Simulation summary

H interstitial in amorphous In-Ga-Zn-O (In:Ga:Zn = 3:1:1) (defect charge -1, H bridging Zn and In at 1.66 and 1.93 Å respectively, H to nearest O 2.66 Å) was studied in r2SCAN meta-GGA (remark: a learned potential made the glass; this method's wavenumbers just missed their lab check), where its highest harmonic wavenumber of H equals 1596 cm^-1 and its Bader net charge on hydrogen equals -0.46 e.

the Mo(321) surface reaction Cp → cyclo[CCHCHCHCH] + H (all species adsorbed) was studied in harmonic transition-state theory on r2SCAN+rVV10//rev-vdW-DF2 (remark: the same calculation in rev-vdW-DF2 missed its lab check on barriers), where its log10 of the rate constant of the forward reaction in s⁻¹ at 200 °C equals 6.6, its log10 of the rate constant of the forward reaction in s⁻¹ at 300 °C equals 7.7, its log10 of the rate constant of the forward reaction in s⁻¹ at 400 °C equals 8.4 and its common logarithm of the rate constant of the back reaction in s⁻¹ per site, at 300 °C and unit coverages equals 4.0.

C on O's site next to a vacancy of O in monoclinic ZrO2 (space group P21/c) (charge 0, on the O site with 3 Zr at 2.05 to 2.16 Å and the O site with 4 Zr at 2.15 to 2.27 Å, atom: O with 4 Zr at 2.05 to 2.31 Å, 4.1 Å from the defect) was studied in HSE06 ΔSCF on r2SCAN geometries (remark: such values missed their lab check), where its O 1s core-level shift relative to the same site in the perfect crystal equals 0.37 eV and its O 1s core-level binding energy shift relative to the average over O sites in the perfect crystal equals 0.62 eV.

An O atom (neighbours Ga at 1.85 Å (which has 4 O), Zn at 1.94 Å (4 O), In at 2.21 Å (6 O); H at 2.11 Å; 2.11 Å from the defect) at interstitial H (charge 0; as H on metal; nearest metals Zn at 1.8 Å, Ga at 2.2 Å, In at 3.2 Å, In at 3.3 Å and Ga at 3.3 Å) in a-InGaZnO (In:Ga:Zn = 1:2:1) was studied in r2SCAN meta-GGA (remark: a learned potential made the glass; the structure isn't a minimum in HSE06; this form is never the stable one in HSE06), where its s-channel spin population in the atom's projector augmented-wave sphere equals 0.010 electrons and its atomic p spin population (PAW sphere) equals 0.179 electrons.

Within r2SCAN+rVV10, a free-standing (001) film of 6 cation layers cut from monoclinic (P21/c) HfO2 (2×1 cell, bare, doped with 2 Y for Hf and 1 O vacancy per 53 Å² cell, dopants in the middle layers) (remark: not checked against measurements; the doped film is only metastable) is found to have a site-averaged yttrium effective coordination number of 6.3, a mean yttrium bond length ⟨d⟩ of 2.257 Å, an avg. Y partial charge (Bader) of 2.23 e, a shortest interatomic distance d(Y–Y) of 4.24 Å, a distance from the O vacancy to the nearest Y atom of 2.03 Å and a mean bond-vector change far from the dopant atoms of 0.06 Å.

Within r2SCAN meta-GGA, an O atom (of a hydroxyl; neighbours Ga at 1.87 Å (which has 4 O), In at 2.14 Å (6 O); H at 1.022 Å; 1.02 Å from the defect) at interstitial H (charge +1; as a hydroxyl; nearest metals Ga at 2.3 Å, Zn at 2.5 Å, Zn at 2.7 Å, In at 2.8 Å and In at 3.5 Å) in InGaZnO4 (amorphous, quench rate = 270 K/ps) (remark: not checked against measurements; a learned potential made the glass; includes a lasting rearrangement of the glass; without the cell's charged background, about 0.2 eV higher per unit of positive charge; with the core hole its sign may differ) is found to have an O 1s BE shift (initial state only) vs. mean O BE of the defect-free film of 0.30 eV and a ΔE_B(O 1s, initial state) with respect to the same site in the defect-free cell of 1.08 eV.

the protolytic elimination of HCl from MoO2Cl2 + HI to form MoO2ClI in the gas phase was studied in transition-state theory with Eckart tunneling on CCSD(T)//ωB97X-D3(BJ) (remark: the same calculation in ωB97M-V missed its lab check on rates; its basis overbinds saddles with such heavy atoms, so the barrier is probably too low), where its log₁₀ of the rate coefficient in cm³ molecule⁻¹ s⁻¹ at 100 °C in the high-pressure limit equals -20.9, its log₁₀ of the rate coefficient in cm³ molecule⁻¹ s⁻¹ at 200 °C in the high-pressure limit equals -19.3, its log₁₀ of the rate coefficient in cm³ molecule⁻¹ s⁻¹ at 300 °C in the high-pressure limit equals -18.2 and its log₁₀ of the rate coefficient in cm³ molecule⁻¹ s⁻¹ at 400 °C in the high-pressure limit equals -17.4.

An O atom (neighbours Ga at 1.90 Å (which has 4 O), In at 2.14 Å (5 O), In at 2.19 Å (6 O); 3.43 Å from the defect) at an O vacancy (charge +1; the missing O was bonded to 1 In, 1 Ga and 2 Zn; nearest metals Ga at 1.9 Å, Zn at 2.2 Å, Zn at 2.2 Å, In at 2.4 Å and In at 3.5 Å) in amorphous In-Ga-Zn oxide (In:Ga:Zn = 3:2:1) was studied in LAK on r2SCAN geometries (remark: not checked against measurements; a learned potential made the glass; it may ionize in a larger cell; this form is never the stable one in HSE06), where its A_iso(¹⁷O) equals -75.0 MHz, its principal ¹⁷O hyperfine coupling constant of smallest magnitude equals -61.0 MHz, its intermediate-magnitude principal value of the ¹⁷O hyperfine tensor equals -62.0 MHz and its largest-magnitude ¹⁷O A-tensor principal component equals -103 MHz.

Within optB88-vdW//rev-vdW-DF2, the reaction CH3C(C)CHC(C)CH2* → CH3C(C)CH* + CH2CC* on Ru(10-15) (remark: the same calculation in rev-vdW-DF2 missed its lab check) is found to have an activation energy (E_a) relative to the adsorbed reactant state of 1.14 eV.

Substitutional Cu in diamond (carbon) (net spin moment: 3 μB for charge 0, 2 μB for charge -1) was studied in DD-r2SCAN (remark: such values missed their lab check), where its full width at half maximum of the emission band at 0 K for electron capture at charge 0 equals 0.20 eV and its luminescence band width at 0 K for capture of a hole by the defect with charge -1 equals 0.23 eV.

Within PBEsol + non-self-consistent spin-orbit coupling on rescaled r2SCAN geometries, a free-standing 1.06 nm diameter [100] nanowire of WSi2 (space group I4/mmm) (21 atoms per repeat, as W7Si14, 300 K, current along the wire) (remark: not checked against measurements; functionals differ widely on its moments; its moments gain little, and may vanish with more k-points) is found to have a conductance in the ballistic limit (Fermi energy shifted by -0.2 eV) of 5.45 G₀, a conductance in the ballistic limit (Fermi energy shifted by -0.1 eV) of 4.60 G₀, a conductance in the ballistic limit (Fermi energy shifted by +0.1 eV) of 4.82 G₀ and a conductance in the ballistic limit (Fermi energy shifted by +0.2 eV) of 6.04 G₀.

P on Al's site in α-Al2O3 (space group R-3c) (in its lowest form at each charge) was studied in HSE06 hybrid DFT (remark: not checked against measurements), where its ΔE_f (q = +2, E_F = E_VBM) at a hydrostatic volume change ΔV/V_0 = -1.5% equals -48 meV, its ΔE_f (q = +2, E_F = E_VBM) at a hydrostatic volume change ΔV/V_0 = +1.5% equals 43 meV, its formation enthalpy change of the defect in charge state +2 with -2% equibiaxial strain in the (001) plane, Fermi energy at the valence-band edge equals -18 meV, its formation enthalpy change of the defect in charge state +2 with +2% equibiaxial strain in the (001) plane, Fermi energy at the valence-band edge equals 429 meV, its change in defect formation energy at -1% strain under uniaxial stress along [100], charge state +2, Fermi level at the VBM equals -2 meV and its change in defect formation energy at +1% strain under uniaxial stress along [100], charge state +2, Fermi level at the VBM equals 76 meV.